{"compound": "C dangling bond on a hollow-site C adatom back-bonded to three Si, near the interface of SiO2 with the polar (0001) and (000-1) faces of 4H-SiC (model 3)", "system": "0.5 Å into the amorphous SiO2 from interface 1, the Si face, (0001), of 4H-SiC against SiO2, total charge 0, reaction: C• + H2 → C-H + H", "method": "r2SCAN", "remark": "one path at one site in one model; the reactants have a lower arrangement; the products have a lower arrangement; the same calculation in HSE06 missed its lab check", "energy of reaction (final minus initial state) [eV]": -0.29}
{"compound": "amorphous indium gallium zinc oxide with an atomic ratio of In:Ga:Zn = 1:4:1", "system": "O atom (neighbours Ga at 1.81 Å (which has 5 O), Ga at 1.89 Å (5 O), Ga at 1.95 Å (5 O)), defect-free, quenched sample 8, 1 eV broadening, energy scale calibrated to ZnO's measured peak", "method": "r2SCAN with a full core hole", "remark": "not checked against measurements; a learned potential made the glass", "X-ray absorption cross-section σ at O K-edge peak 1 of 4 [Mb]": 0.88, "peak absorption cross section at the oxygen K edge (2nd peak out of 4) [Mb]": 1.03, "O K-edge XAS peak height (absolute cross section, 3rd of 4 peaks) [Mb]": 0.80, "σ_abs at the 4th of 4 O K-edge maxima [Mb]": 0.43}
{"compound": "otherwise H-passivated Si(001)-(2×1) surface", "system": "band of the Si-C stretch of CH3 bonded to Si (one mode per cell) at the reacting site after the step SiH3CH3(g) → SiH3* + CH3* (at the two atoms of one dimer (bare Si and bare Ge)), 2.4 nm² cell", "method": "r2SCAN+rVV10", "remark": "the product may have lower forms", "average interatomic distance in the bonds that stretch [Å]": 1.884, "bond-parallel Cartesian force constant k_∥ between the two bonded atoms [eV/Å²]": 13.3}
{"compound": "h-BN", "space_group": "P63/mmc", "system": "Al on B's site next to B on N's site, at the measured lattice, charge +3, spin 1/2, about Cs symmetry, nucleus: B with 3 N at 1.43 to 1.55 Å, 2.47 Å from the atom with the most spin", "method": "HSE06", "remark": "in a test radical the isotropic part was over 25% off the all-electron value", "principal ¹¹B hyperfine coupling constant of smallest magnitude [MHz]": 10.9, "boron-11 HFC principal value (second largest in magnitude) [MHz]": 13.3, "largest-magnitude principal value of A(¹¹B) [MHz]": 14.5, "core-polarization contribution to the ¹¹B isotropic hyperfine coupling constant [MHz]": -0.48}
{"compound": "wurtzite BeO", "space_group": "P63mc", "system": "Zn migration by the interstitial mechanism, path: the lowest for long-range travel within one plane, charge 0", "method": "PBEsol", "remark": "a rival form or path lies close; not checked against measurements", "migration volume (positive if pressure raises the barrier) [Å³]": 1.9, "biaxial strain sensitivity of the activation energy for migration, (001) plane, tension positive [meV/%]": 38, "lower limit over orientations of the slope of hopping barrier versus tensile strain, uniaxial loading along [100] [meV/%]": -11, "highest change in migration barrier per unit tensile strain over all orientations, uniaxial stress along [100] [meV/%]": 34}
{"compound": "Zn2SnO4 (P4122), with 12.5% of Zn replaced by In (3.1 × 10^21 cm^-3)", "system": "periodic array of neutral dopants, site beside 4 O, at the undoped r2SCAN lattice, site symmetry 2, no spin-orbit coupling", "method": "HSE06 on r2SCAN geometries", "remark": "this method missed its lab check; another form is close in energy, and other methods may prefer it", "calculated doped-minus-undoped band gap difference using the host-like band edges [eV]": -0.541}
{"compound": "cubic boron arsenide", "space_group": "F-43m", "system": "interstitial Ta atom, in the lowest form on its migration path", "method": "PBEsol", "remark": "not checked against measurements", "P_min (q = +1, E_F at VBM), lowest principal value of the elastic dipole tensor P_ij (P > 0 for expansion) [eV]": 12.8, "middle of the three eigenvalues of the elastic dipole P, charge state q = +1, Fermi level pinned at the VBM, P > 0 for expansion [eV]": 12.8, "maximum principal elastic dipole, charge +1, E_F − E_VBM = 0 (positive for expansion) [eV]": 35.6}
{"compound": "4H-SiC (P63mc) at a substitutional Mg doping level of 7.6×10²⁰/cm³ (1.56% of C lattice sites)", "system": "periodic array of neutral dopants, site beside 4 Si (hexagonal), at the undoped r2SCAN lattice, site symmetry m, no spin-orbit coupling", "method": "TASK on r2SCAN geometries", "remark": "not checked against measurements; another form is close in energy, and other methods may prefer it", "calculated mean energy of the third-lowest minority-spin impurity band in the gap (above the valence band edge) [eV]": 2.90, "calculated bottom of the third-lowest minority-spin impurity band in the gap (above the valence band edge) [eV]": 2.75, "calculated top of the third-lowest minority-spin impurity band in the gap (above the valence band edge) [eV]": 3.09, "filling of the third-lowest minority-spin impurity band in the gap [%]": 0.0, "share on Mg of the third-lowest minority-spin impurity band in the gap [%]": 8, "share on Mg's neighbors of the third-lowest minority-spin impurity band in the gap [%]": 42}
{"compound": "abstraction SiH3N(CH3)2(g) + NH2(g) → SiH3N(CH2)(CH3)(g) + NH3(g)", "method": "ωB97X-D3(BJ)", "entropy of the doublet transition state relative to the separated reactants at 298 K and 1 bar [J/(mol K)]": -130.1, "zero-point energy correction to the activation enthalpy from separated reactants (doublet pathway) [kJ/mol]": -1.8}
{"compound": "polar orthorhombic (Pca21) Hf0.75Zr0.25O2 with Al on 6.25% of the cation sites and compensating vacancies on 1.56% of the O sites", "system": "stress-free, one quasi-random Hf23Zr7Al2O63 cell", "method": "r2SCAN", "remark": "not checked against measurements", "tr(ε_∞)/3": 4.68}
{"compound": "monoclinic gallium oxide", "system": "Fe substitutional on Ga next to a Li substitutional on Ga, in its lowest form at each charge", "method": "DD-r2SCAN", "remark": "the supercell may bias an open shell's anisotropy; not checked against measurements", "P_min (q = -1, E_F at VBM), lowest principal value of the elastic dipole tensor P_ij (P > 0 for expansion) [eV]": -1.5, "middle of the three eigenvalues of the elastic dipole P, charge state q = -1, Fermi level pinned at the VBM, P > 0 for expansion [eV]": 1.4, "maximum principal elastic dipole, charge -1, E_F − E_VBM = 0 (positive for expansion) [eV]": 1.8}
{"compound": "Pt(MeCp)Me3 adsorbed on chlorinated rutile TiO2(110), with 2.6 terminal Cl and 2.6 bridging Cl per nm²", "system": "coverage 0.87 per nm², intact", "method": "r2SCAN+rVV10", "shortest bond from adsorbate C to surface Ti [Å]": 2.61, "largest change in Pt-C bond length on adsorption [Å]": 0.046, "largest change in C-C bond length on adsorption [Å]": 0.031}
{"compound": "gaseous LaI2", "system": "name: lanthanum diiodide", "method": "binary-encounter-Bethe (BEB) theory on G0W0 levels//ωB97X-D3(BJ)", "remark": "not checked against measurements", "Maxwellian electron-impact ionization rate coefficient at T_e = 2 eV [m³/s]": 2.7e-15, "Maxwellian electron-impact ionization rate coefficient at T_e = 3 eV [m³/s]": 1.3e-14, "Maxwellian electron-impact ionization rate coefficient at T_e = 5 eV [m³/s]": 5.6e-14, "Maxwellian electron-impact ionization rate coefficient at T_e = 10 eV [m³/s]": 2e-13}
{"compound": "clean ZrN(100)", "system": "ordered monolayer of the amine C18H39N (R-NH2 → RNH2*, R = octadecyl), 3.18 molecules per nm², 1 per cell", "method": "BEEF-vdW on rev-vdW-DF2 geometries", "remark": "not checked against measurements", "grafting energy per molecule from the vapour onto the ungrafted surface (favourable when negative) [eV]": -1.79, "WF of the uncoated surface [eV]": 2.71}
{"compound": "bixbyite indium oxide", "space_group": "Ia-3", "system": "Br substitutional on O, charge +2, spin 1/2, about C1 symmetry, nucleus: In with 6 O at 2.13 to 2.28 Å, 2.28 Å from the atom with the most spin", "method": "r2SCAN on HSE06 geometries", "quadrupolar coupling constant C_Q of ¹¹⁵In [MHz]": 168, "N↑ − N↓ in the atom's Voronoi cell [electrons]": -0.005}
{"compound": "diffusion of the Sc vacancy along the coincidence interface of Al3Sc(111) with N-terminated wurtzite AlN(000-1)", "system": "matched at 4:13 surface cells, rotated by 13.9°, AlN strained by 3.2% and 3.2%", "method": "RPBE", "remark": "the same calculation in r2SCAN missed its lab check; an idealized interface", "ΔE_seg (reference: same defect in bulk Al3Sc, negative = segregation favored) [eV]": -0.69}
{"compound": "growth of solid Mo5Si3 from vapor-phase reactants (5 Mo(CO)6 + 6 SiH3Cl → Mo5Si3 + 3 SiCl2↑ + 30 CO↑ + 9 H2↑)", "method": "ωB97M-V with measured sublimation enthalpies and rev-vdW-DF2's formation energy of the solid", "remark": "this method missed its lab check", "ΔH_298K for the reaction [eV]": 11.40}
{"compound": "amorphous In-Ga oxide (In:Ga = 1:1)", "system": "In atom (bonded to 6 O; 2.86 Å from the defect) at an O vacancy holding two H (charge +2; as one H on metal and a hydroxyl; the missing O was bonded to 2 In and 2 Ga; nearest metals Ga at 2.0 Å, In at 2.3 Å, Ga at 2.3 Å, In at 3.0 Å and In at 3.3 Å)", "method": "r2SCAN", "remark": "such values missed their lab check, which had only other elements; a learned potential made the glass", "nuclear quadrupole interaction constant C_Q(¹¹⁵In) [MHz]": 108, "quadrupole asymmetry parameter η": 0.75}
{"compound": "short-circuited RuO2(100)/Hf0.5Zr0.5O2(001)/RuO2(100) capacitor with a polar Pca2_1 film and O-terminated electrodes", "system": "8 cation planes thick, ordered alloy, rutile RuO2 strained to fit the film, abrupt single-domain model, polarization counted from cubic fluorite, with 1 O removed for each outermost cation at its top interface, polarized away from the top interface, planes counted from the interface that the polarization points away from", "method": "r2SCAN+rVV10", "remark": "not checked against measurements; an electrode reconstructed", "mean QTAIM charge of the cations in cation plane 1 [e]": 2.57, "mean QTAIM charge of the cations in cation plane 2 [e]": 2.67, "mean QTAIM charge of the cations in cation plane 3 [e]": 2.67, "mean QTAIM charge of the cations in cation plane 4 [e]": 2.67, "mean QTAIM charge of the cations in cation plane 5 [e]": 2.67, "mean QTAIM charge of the cations in cation plane 6 [e]": 2.67}
{"compound": "reaction HI* → H* + I* on Ru/Si-terminated CsCl-type RuSi(110) precovered with 5.1 I per nm²", "system": "0.97 nm² cell", "method": "RPBE//rev-vdW-DF2", "remark": "the layer rearranges into a higher form than its reference, and a lower one may exist", "E_TS − E(separately adsorbed products) [eV]": 0.50}
{"compound": "amorphous In-Ga-Zn oxide (In:Ga:Zn = 3:1:1)", "system": "O atom (bonded to 4 In at 2.12 to 2.37 Å), defect-free, quenched sample 7", "method": "HSE06 on r2SCAN geometries", "remark": "such values missed their lab check; a learned potential made the glass", "¹⁷O quadrupole coupling constant (C_Q) [MHz]": -2.23}
{"compound": "(100) HfF4 surface", "system": "ligand transfer F* + CCl4 → Cl* + CFCl3, which hands Cl to a top Hf atom (originally bonded to 6 F), 1.52 nm² cell", "method": "HSE06-D3(BJ)//r2SCAN+rVV10", "remark": "not checked against measurements", "pre-reaction adsorption energy, negative for a bound state [eV]": -0.39, "energy of the separated products relative to the separated reactants [eV]": -0.03, "reaction energy from the separated reactants to the adsorbed products, before desorption [eV]": -0.05, "desorption energy (E_des) of the gas-phase product [eV]": 0.02}
{"compound": "a-GaZnO (Ga:Zn = 1:5)", "system": "Ga atom (bonded to 5 O at 1.84 to 2.11 Å), defect-free, quenched sample 3", "method": "HSE06 on r2SCAN geometries", "remark": "such values missed their lab check; a learned potential made the glass", "NQCC C_Q for Ga-71 [MHz]": 8.4}
{"compound": "polar orthorhombic HfO2 (space group Pca2_1) with 6.25% of the cations replaced by Ca and 12.5% by Nb", "system": "stress-free, one quasi-random Hf26Nb4Ca2O64 cell, lowest unconstrained path found for polarization reversal in 32 formula units", "method": "r2SCAN", "remark": "not checked against measurements", "switching barrier E_b [meV per formula unit]": 43.5}
{"compound": "clean AlN(000-1)-2×2 with Al adatoms", "system": "reaction Al(CH3)3(g) → Al(CH3)2* + CH3* (dissociative adsorption; Al(CH3)2 goes to the N rest atom and CH3 to the Al adatom) at an adatom and the nearest rest atom (bare Al and bare N), 1.00 nm² cell", "method": "rev-vdW-DF2//r2SCAN+rVV10", "remark": "r2SCAN+rVV10 missed its lab check on barriers", "activation energy from the adsorbed state [eV]": 0.08, "saddle-point energy relative to the separated reactants [eV]": -3.05}
{"compound": "ZrO2 (orthorhombic, Pca21, polar) with 1.56% of the anions replaced by N and 1.56% by Cl", "system": "stress-free, Zr32O62NCl cell, uniform polarization reversal through the tetragonal structure", "method": "LDA", "remark": "the same calculation in r2SCAN+rVV10 missed its lab check; real films switch at far lower fields", "intrinsic coercive field from the maximum slope of the switching path, forward [MV/cm]": 10.9, "E_c (intrinsic, max. path slope, backward) [MV/cm]": 10.4}
{"compound": "HI(ads) → H(ads) + I(ads) on Ir(111) at 13.6 nm⁻² F precoverage", "system": "1.03 nm² cell", "method": "optB88-vdW//rev-vdW-DF2", "remark": "not checked against measurements; an adsorbed state may be short-lived", "ΔE_r (each adsorbed species calculated separately) [eV]": -0.47}
{"compound": "a-GaZnO (Ga:Zn = 1:1)", "system": "Zn atom (bonded to 4 O; 3.81 Å from the defect) at interstitial H (charge +1; as a hydroxyl; nearest metals Zn at 2.5 Å, Ga at 2.5 Å, Zn at 2.5 Å, Zn at 2.6 Å and Ga at 2.8 Å)", "method": "r2SCAN", "remark": "such values missed their lab check; a learned potential made the glass; includes a lasting rearrangement of the glass", "QCC C_Q for Zn-67 [MHz]": 16.5, "quadrupole asymmetry parameter η": 0.66}
{"compound": "gallium- and gadolinium-codoped wurtzite AlN, with 4.17% and 4.17% of cation sites occupied, respectively", "system": "stress-free, one quasi-random Al44Ga2Gd2N48 cell", "method": "LDA", "remark": "the same calculation in r2SCAN+rVV10 missed its lab check", "ε_∞ perpendicular to c": 4.70, "ε∞ (E ∥ c)": 4.88}
{"compound": "the aqueous cleavage of the Si-C bond of SiF3-CH2Si(OH)3 (a cluster model of SiC or SiCO) by F⁻", "system": "3 further explicit waters, etchant at 1 mol/L, associative path", "method": "r2SCAN-D4/SMD//B3LYP-D4", "remark": "this method missed its lab check", "complexation free energy at 25 °C (reactant complex minus separated reactants) [kJ/mol]": 4.9, "ΔG at 25 °C from the separated reactants to the first transition state (Si–O bond formation with hydrogen transfer) [kJ/mol]": 31.7, "relative free energy ΔG of the adduct IM1 at 25 °C (separated reactants taken as zero) [kJ/mol]": -0.3, "G(TS2) − G(separated reactants) at 25 °C (TS2: Si–F formation + 3 H transfers) [kJ/mol]": 49.4, "G(INT2, adduct) − G(separated reactants) at 25 °C [kJ/mol]": 6.5, "TS3 ΔG relative to infinitely separated reactants, Si-C cleavage and H transfer, 25 °C [kJ/mol]": 83.1}
{"compound": "HfO2 (hafnium oxide)", "space_group": "Pca21", "system": "W substitutional on Hf, net spin 2 μB at charge 0 and 3 μB at charge -1", "method": "HSE06", "remark": "such energies were too low in their lab check", "vertical optical ionization energy, electron to the conduction band, initial charge state -1 [eV]": 2.68, "E_em^vert (h⁺ capture, initial q = -1) [eV]": 3.40}
{"compound": "polar orthorhombic HfO2 (space group Pca2_1) with 3.12% of the cations replaced by Ba and 3.12% by W", "system": "stress-free, one quasi-random Hf30BaWO64 cell, uniform polarization reversal with oxygen crossing the cation planes, through Pbcm", "method": "PBEsol", "remark": "the same calculation in r2SCAN+rVV10 missed its lab check; real films switch at far lower fields", "intrinsic coercive field from the maximum slope of the switching path, forward [MV/cm]": 17.4, "E_c (intrinsic, max. path slope, backward) [MV/cm]": 20.1}